Calculations on the gas-phase dissociative electron attachment e⁻ + SiMe3I → SiMe3⁻ + I with CCSD(T)//ωB97X-D3(BJ) (remark: not checked against measurements) yield a thermochemical onset at 0 K of 2.56 eV.
Calculations on dissociative electron attachment to gas-phase FeF2(CO)4 producing FeF2(CO)3⁻ and CO with PBE0-D3(BJ)//ωB97X-D3(BJ) (remark: not checked against measurements; a ground state's spin is unsure) yield a thermochemical onset at 0 K of -1.97 eV.
With r2SCAN-D4//ωB97X-D3(BJ), we obtain for the gas-phase dissociative electron attachment e⁻ + AlCl(OMe) → Al(OMe) + Cl⁻ (remark: not checked against measurements) a thermochemical onset at 0 K of -0.30 eV.
With CCSD(T)//ωB97X-D3(BJ), we obtain for the gas-phase DI process e⁻ + V(NH2)3 → 2e⁻ + V(NH2)2⁺ + NH2 (remark: not checked against measurements) a thermochemical onset at 0 K of 10.47 eV.